Simulation summary

rVV10 predicts that Sc₂SeTe₂ in R3̄m, no. 166 has a density of 5.022 g cm⁻³, a mean nearest-neighbour (NN) spacing of 2.856 Å, an a-axis lattice constant of 4.033 Å, a unit-cell edge length c of 29.86 Å and a mean distance d_avg of the 6 nearest atoms from the Sc site of 2.870 Å.